A native C interstitial (Cᵢ) in 4H-SiC (4H polytype, charge -2, C1 symmetry) was studied in RPBE at r2SCAN's lattice, where its C–C bond length at the defect equals 1.472 Å.